At the strained cells' stresses (r2SCAN+rVV10) level, ordered Cd0.75Zn0.25S (P-43m, No. 215) shows a longitudinal elastic constant supplied to AMSET of 93 GPa.